[r2SCAN] Rh (Fm-3m), substitutional-interstitial Ti-N pair (Ti on the Rh site), 108-site supercell, 3.38 Å apart, sharing 3 host neighbours, N beside 6 Rh: minimum N-Rh distance = 2.00 Å